DFT results

r2SCAN gives La10MgTi7O30 in P3, No. 143 a formation energy of -3.62 eV/atom.
r²SCAN + spin-orbit coupling predicts that C9H10N2S in P-1 has a r2SCAN gap with the coupling of 2.61 eV.
r2SCAN gives YMg3Ag4 in P4/mmm, No. 123 a volume of 19.8 Å³/atom.
r2SCAN gives Dy5(BO3)2F9 in C2/c a shear modulus of 61.9 GPa, a Young's modulus of 161 GPa, a Poisson ratio of 0.30, a density of 7.31 g/cm³, a hydrostatic bulk modulus of 129 GPa and a universal anisotropy index of 0.48.